Sc2Ti11Mo8Pt3B24 [Pmmm] was studied in DFT (r2SCAN), where its ρ_calc equals 7.39 g/cc, its energy relative to competing phases equals 26 meV per atom, its cohesive energy of the solid equals 6.56 eV atom⁻¹ and its density of states at the Fermi level equals 0.31 per eV per atom.